{"formula": "monoclinic Ca₂Au₃Si", "sg": "No. 8", "xc": "r2SCAN", "elastic modulus c11 [GPa]": 119, "elastic modulus c12 [GPa]": 53.0, "elastic modulus c13 [GPa]": 56.9, "elastic modulus c22 [GPa]": 163, "elastic modulus c23 [GPa]": 56.5, "elastic modulus c33 [GPa]": 104}
{"formula": "VCo2B4", "sg": "Immm", "xc": "r2SCAN", "elastic modulus c44 [GPa]": 218, "elastic modulus c55 [GPa]": 231, "elastic modulus c66 [GPa]": 208}
{"formula": "monoclinic Ag₅Al₄", "sg": "No. 12", "xc": "r2SCAN", "elastic modulus c44 [GPa]": 46.9, "elastic modulus c55 [GPa]": 35.7, "elastic modulus c66 [GPa]": 34.7, "elastic modulus c15 [GPa]": 10.6, "elastic modulus c25 [GPa]": -1.6, "elastic modulus c35 [GPa]": 10.7}
{"formula": "RhIrZnGe", "sg": "F-43m", "xc": "r2SCAN", "elastic modulus c11 [GPa]": 286, "elastic modulus c12 [GPa]": 194, "elastic modulus c44 [GPa]": 67.1}
{"formula": "rhombohedral SrNiSi₂", "sg": "No. 166", "xc": "r2SCAN", "elastic modulus c11 [GPa]": 200, "elastic modulus c12 [GPa]": 72.2, "elastic modulus c13 [GPa]": 38.4, "elastic modulus c33 [GPa]": 126, "elastic modulus c44 [GPa]": 52.0, "elastic modulus c14 [GPa]": 26.5}
{"formula": "Cu5Au2Ga", "sg": "I4/mmm", "xc": "r2SCAN", "remark": "elastically unstable", "elastic modulus c11 [GPa]": 236, "elastic modulus c12 [GPa]": 70.3, "elastic modulus c13 [GPa]": 150, "elastic modulus c33 [GPa]": 168, "elastic modulus c44 [GPa]": 81.6, "elastic modulus c66 [GPa]": -1.6}
{"formula": "MnCrNbO6", "sg": "P42nm", "xc": "r2SCAN+U", "elastic modulus c11 [GPa]": 298, "elastic modulus c12 [GPa]": 210, "elastic modulus c13 [GPa]": 154, "elastic modulus c33 [GPa]": 468, "elastic modulus c44 [GPa]": 121, "elastic modulus c66 [GPa]": 232}
{"formula": "orthorhombic MoCrB", "sg": "No. 62", "xc": "r2SCAN", "elastic modulus c11 [GPa]": 536, "elastic modulus c12 [GPa]": 238, "elastic modulus c13 [GPa]": 190, "elastic modulus c22 [GPa]": 511, "elastic modulus c23 [GPa]": 183, "elastic modulus c33 [GPa]": 539}
{"formula": "monoclinic Pr(HF)(BF₄)₂F", "sg": "No. 11", "xc": "r2SCAN", "elastic modulus c44 [GPa]": 28.3, "elastic modulus c55 [GPa]": 34.5, "elastic modulus c66 [GPa]": 18.4, "elastic modulus c15 [GPa]": -2.4, "elastic modulus c25 [GPa]": 6.3, "elastic modulus c35 [GPa]": -1.5}
{"formula": "monoclinic Ti₃Ni₂Ga₄", "sg": "No. 12", "xc": "r2SCAN", "elastic modulus c44 [GPa]": 76.6, "elastic modulus c55 [GPa]": 80.4, "elastic modulus c66 [GPa]": 82.2, "elastic modulus c15 [GPa]": -18.8, "elastic modulus c25 [GPa]": -15.7, "elastic modulus c35 [GPa]": -17.7}
{"formula": "triclinic CsZnBP₂O₈", "sg": "No. 2", "xc": "r2SCAN", "elastic modulus c11 [GPa]": 66.6, "elastic modulus c12 [GPa]": 24.9, "elastic modulus c13 [GPa]": 16.8, "elastic modulus c22 [GPa]": 56.1, "elastic modulus c23 [GPa]": 20.8, "elastic modulus c33 [GPa]": 72.1}
{"formula": "C14H14CdCl2N2O4", "sg": "P-1", "xc": "r2SCAN+rVV10", "elastic modulus c45 [GPa]": 4.1, "elastic modulus c46 [GPa]": -2.7, "elastic modulus c56 [GPa]": -1.8}
{"formula": "orthorhombic Ba₂CaWN₄", "sg": "No. 70", "xc": "r2SCAN", "elastic modulus c44 [GPa]": 37.7, "elastic modulus c55 [GPa]": 50.0, "elastic modulus c66 [GPa]": 40.7}
{"formula": "monoclinic CuZn₂In", "sg": "No. 11", "xc": "r2SCAN", "elastic modulus c11 [GPa]": 127, "elastic modulus c12 [GPa]": 63.7, "elastic modulus c13 [GPa]": 65.2, "elastic modulus c22 [GPa]": 110, "elastic modulus c23 [GPa]": 51.2, "elastic modulus c33 [GPa]": 138}
{"formula": "orthorhombic La₂Pd₄Zn₅", "sg": "No. 69", "xc": "r2SCAN", "elastic modulus c11 [GPa]": 138, "elastic modulus c12 [GPa]": 74.7, "elastic modulus c13 [GPa]": 87.6, "elastic modulus c22 [GPa]": 123, "elastic modulus c23 [GPa]": 85.1, "elastic modulus c33 [GPa]": 147}
{"formula": "ScZrP", "sg": "Pnma", "xc": "r2SCAN", "elastic modulus c11 [GPa]": 190, "elastic modulus c12 [GPa]": 91.5, "elastic modulus c13 [GPa]": 59.3, "elastic modulus c22 [GPa]": 187, "elastic modulus c23 [GPa]": 106, "elastic modulus c33 [GPa]": 211}
{"formula": "Na3WO4Cl", "sg": "P4/nmm", "xc": "r2SCAN", "elastic modulus c11 [GPa]": 79.2, "elastic modulus c12 [GPa]": 21.4, "elastic modulus c13 [GPa]": 22.2, "elastic modulus c33 [GPa]": 70.2, "elastic modulus c44 [GPa]": 21.3, "elastic modulus c66 [GPa]": 24.4}
{"formula": "CdZnO2", "sg": "Pmn21", "xc": "r2SCAN", "elastic modulus c44 [GPa]": 46.3, "elastic modulus c55 [GPa]": 40.8, "elastic modulus c66 [GPa]": 13.1}
{"formula": "Sc3GaO6", "sg": "R-3", "xc": "r2SCAN", "elastic modulus c11 [GPa]": 323, "elastic modulus c12 [GPa]": 118, "elastic modulus c13 [GPa]": 141, "elastic modulus c33 [GPa]": 264, "elastic modulus c44 [GPa]": 83.7, "elastic modulus c14 [GPa]": -8.6}
{"formula": "orthorhombic Ti₃Ta₃Pt₂", "sg": "No. 25", "xc": "r2SCAN", "elastic modulus c44 [GPa]": 91.1, "elastic modulus c55 [GPa]": 89.1, "elastic modulus c66 [GPa]": 90.0}
{"formula": "Cu4Au3", "sg": "Immm", "xc": "r2SCAN", "elastic modulus c11 [GPa]": 220, "elastic modulus c12 [GPa]": 139, "elastic modulus c13 [GPa]": 129, "elastic modulus c22 [GPa]": 169, "elastic modulus c23 [GPa]": 155, "elastic modulus c33 [GPa]": 203}
{"formula": "Y2Ag7Al3", "sg": "P2/m", "xc": "r2SCAN", "elastic modulus c44 [GPa]": 38.8, "elastic modulus c55 [GPa]": 44.0, "elastic modulus c66 [GPa]": 40.3, "elastic modulus c15 [GPa]": 0.2, "elastic modulus c25 [GPa]": -3.5, "elastic modulus c35 [GPa]": 3.9}
{"formula": "tetragonal YRuPO", "sg": "No. 129", "xc": "r2SCAN", "elastic modulus c11 [GPa]": 246, "elastic modulus c12 [GPa]": 120, "elastic modulus c13 [GPa]": 77.9, "elastic modulus c33 [GPa]": 139, "elastic modulus c44 [GPa]": 28.1, "elastic modulus c66 [GPa]": 132}
{"formula": "AgGe2Te3", "sg": "Immm", "xc": "r2SCAN+rVV10", "elastic modulus c11 [GPa]": 95.5, "elastic modulus c12 [GPa]": 27.0, "elastic modulus c13 [GPa]": 56.4, "elastic modulus c22 [GPa]": 137, "elastic modulus c23 [GPa]": 28.4, "elastic modulus c33 [GPa]": 90.7}
{"formula": "InF3", "sg": "Pm-3m", "xc": "r2SCAN", "elastic modulus c11 [GPa]": 241, "elastic modulus c12 [GPa]": 25.0, "elastic modulus c44 [GPa]": 14.6}
{"formula": "monoclinic SrNiF₅", "sg": "No. 14", "xc": "r2SCAN+U", "elastic modulus c44 [GPa]": 28.5, "elastic modulus c55 [GPa]": 35.0, "elastic modulus c66 [GPa]": 39.4, "elastic modulus c15 [GPa]": 2.6, "elastic modulus c25 [GPa]": 2.0, "elastic modulus c35 [GPa]": -12.4}
{"formula": "orthorhombic Sm₃OsO₇", "sg": "No. 63", "xc": "r2SCAN", "elastic modulus c44 [GPa]": 67.0, "elastic modulus c55 [GPa]": 97.9, "elastic modulus c66 [GPa]": 85.4}
{"formula": "monoclinic CsNp(SO₄)₂", "sg": "No. 14", "xc": "r2SCAN", "elastic modulus c11 [GPa]": 59.4, "elastic modulus c12 [GPa]": 22.4, "elastic modulus c13 [GPa]": 28.4, "elastic modulus c22 [GPa]": 32.7, "elastic modulus c23 [GPa]": 22.0, "elastic modulus c33 [GPa]": 68.5}
{"formula": "tetragonal Ni₃Pd₅", "sg": "No. 123", "xc": "r2SCAN", "elastic modulus c11 [GPa]": 284, "elastic modulus c12 [GPa]": 119, "elastic modulus c13 [GPa]": 165, "elastic modulus c33 [GPa]": 228, "elastic modulus c44 [GPa]": 108, "elastic modulus c66 [GPa]": 62.0}
{"formula": "monoclinic Sr₂TmRuO₆", "sg": "No. 14", "xc": "r2SCAN", "elastic modulus c46 [GPa]": 3.3}
{"formula": "BaMg12Au6", "sg": "R-3m", "xc": "r2SCAN", "elastic modulus c11 [GPa]": 77.7, "elastic modulus c12 [GPa]": 38.4, "elastic modulus c13 [GPa]": 31.4, "elastic modulus c33 [GPa]": 59.3, "elastic modulus c44 [GPa]": 22.4, "elastic modulus c14 [GPa]": -9.4}
{"formula": "hexagonal Y₃Mg₃Rh₂Ag", "sg": "No. 189", "xc": "r2SCAN", "elastic modulus c11 [GPa]": 106, "elastic modulus c12 [GPa]": 59.1, "elastic modulus c13 [GPa]": 65.1, "elastic modulus c33 [GPa]": 104, "elastic modulus c44 [GPa]": 35.6}